TiNbN₂ in #166
functional: the RPA on formation and cohesion (on PBEsol's orbitals)
remark: from hcp Ti
E_f (RPA): -1.40 eV atom⁻¹

AcCoO₃ in #74
functional: r2SCAN+U
cell volume per atom: 12 Å³/atom